Calculated properties

[r2SCAN meta-GGA] CaZr5O11 (Cmcm, No. 63): Raman efficiency of the most intense line above 50 cm⁻¹ = 88.2 10⁻⁹ per cm and steradian, total Raman efficiency S_tot for shifts above 50 cm⁻¹ without LO lines = 825.1 10⁻⁹ per cm and steradian, fraction of the total integrated Raman intensity in the strongest peak = 11 %, frequency of the highest optical mode at q = 0 neglecting LO–TO splitting = 837 cm-1